Computed values

Within r²SCAN+U, UBaRbI₆ (P3̄1c) is found to have an onset of opposite-spin states below the top of the valence band of 1.54 eV and an opposite-spin conduction band edge above the CBM of 0.46 eV. Within r²SCAN+U, Cr₂P₅O₁₆ (P2/c) is found to have an onset of opposite-spin states below the top of the valence band of 0.99 eV and an opposite-spin conduction band edge above the CBM of 3.35 eV. InCrSn2Cl8 (P-1) was studied in r²SCAN+U+rVV10, where its onset of opposite-spin states below the top of the valence band equals 0.01 eV and its opposite-spin conduction band edge above the CBM equals 1.05 eV. Within r²SCAN+rVV10, VMoSe4 (P-6m2) is found to have an onset of opposite-spin states below the top of the valence band of 0.01 eV and an opposite-spin conduction band edge above the CBM of 0.04 eV. double perovskite EuSr₂SbO₆ was studied in r2SCAN, where its onset of opposite-spin states below the top of the valence band equals 0.83 eV and its opposite-spin conduction band edge above the CBM equals 3.40 eV. Within r²SCAN+rVV10, C₂₆H₂₈CoF₂N₄O₁₀ (P1̄) is found to have an onset of opposite-spin states below the top of the valence band of 0.31 eV and an opposite-spin conduction band edge above the CBM of 0.49 eV. Fe3TiSb2(PO4)6 (P1) was studied in r²SCAN+U, where its onset of opposite-spin states below the top of the valence band equals 1.74 eV and its opposite-spin conduction band edge above the CBM equals 0.02 eV. UTlNaCl₆ (P3̄1c) was studied in r²SCAN+U, where its onset of opposite-spin states below the top of the valence band equals 0.76 eV and its opposite-spin conduction band edge above the CBM equals 0.92 eV. CoNpF6 (R-3m) was studied in r²SCAN+U, where its onset of opposite-spin states below the top of the valence band equals 0.11 eV and its opposite-spin conduction band edge above the CBM equals 0.37 eV. Within r²SCAN+rVV10, C₁₆H₂₀CoN₁₄S₂ (P1̄) is found to have an onset of opposite-spin states below the top of the valence band of 0.49 eV and an opposite-spin conduction band edge above the CBM of 1.61 eV. Within r²SCAN+U, Mo₂ZnCuO₈ (P1) is found to have an onset of opposite-spin states below the top of the valence band of 0.21 eV and an opposite-spin conduction band edge above the CBM of 1.62 eV. Within r²SCAN+rVV10, C17H11CoN3O4 (Pc) is found to have an onset of opposite-spin states below the top of the valence band of 0.12 eV and an opposite-spin conduction band edge above the CBM of 0.06 eV. Na2Ce(CO3)(PO4) (P21/m) was studied in r²SCAN+U, where its onset of opposite-spin states below the top of the valence band equals 1.91 eV and its opposite-spin conduction band edge above the CBM equals 0.72 eV. Within r2SCAN, NbCr₂Ba₄S₉ (P321) is found to have an onset of opposite-spin states below the top of the valence band of 0.08 eV and an opposite-spin conduction band edge above the CBM of 0.02 eV. Within r²SCAN+U, Co₃AgBa₂F₁₂ (C2/m) is found to have an onset of opposite-spin states below the top of the valence band of 0.02 eV and an opposite-spin conduction band edge above the CBM of 2.78 eV. Eu₂B₅O₉(OH)·H₂O (P1) was studied in r2SCAN, where its onset of opposite-spin states below the top of the valence band equals 5.18 eV and its opposite-spin conduction band edge above the CBM equals 0.18 eV. Within r²SCAN+U, UTl₂NaCl₆ (C2/m) is found to have an onset of opposite-spin states below the top of the valence band of 2.88 eV and an opposite-spin conduction band edge above the CBM of 0.03 eV. Within r2SCAN, Y6AmO12 (R-3) is found to have an onset of opposite-spin states below the top of the valence band of 0.21 eV and an opposite-spin conduction band edge above the CBM of 1.55 eV. NaV2O4 (Pmmn) was studied in r²SCAN+U, where its onset of opposite-spin states below the top of the valence band equals 2.52 eV and its opposite-spin conduction band edge above the CBM equals 0.81 eV. FeCuLa₂O₆ (P2₁/c) was studied in r²SCAN+U, where its onset of opposite-spin states below the top of the valence band equals 0.51 eV and its opposite-spin conduction band edge above the CBM equals 1.70 eV. Within r²SCAN+U, GeVF₅ (C2/c) is found to have an onset of opposite-spin states below the top of the valence band of 1.14 eV and an opposite-spin conduction band edge above the CBM of 1.24 eV. V₂Mn₅Pb₃O₁₆ (P3̄m1) was studied in r²SCAN+U, where its onset of opposite-spin states below the top of the valence band equals 1.40 eV and its opposite-spin conduction band edge above the CBM equals 0.65 eV. PdNi₂F₆ (P3̄1m) was studied in r²SCAN+U, where its onset of opposite-spin states below the top of the valence band equals 0.15 eV and its opposite-spin conduction band edge above the CBM equals 2.06 eV. In₃Y₂CeTe₆ (C2/m) was studied in r²SCAN+rVV10, where its onset of opposite-spin states below the top of the valence band equals 0.20 eV and its opposite-spin conduction band edge above the CBM equals 0.09 eV.